We ran PBEsol on r2SCAN geometries on the model's 3 Mo atoms bonded to ten Mo in the electrode in a stack of Mo(110)/a-SiO$_{2}$/Mo(110) MIM structure with 1.8 added oxygen atoms per nm² (remark: atoms' shifts narrowly missed their lab check; one small model of the interface; the stack has a lower, rebuilt form) and found that its mean initial-state Mo 3d BE shift vs. the mean BE inside the electrode is -0.14 eV, its min. initial-state Mo 3d BE shift vs. the mean BE inside the electrode is -0.18 eV and its highest Mo 3d binding energy shift in the initial-state approximation, relative to the average binding energy in the electrode interior is -0.12 eV.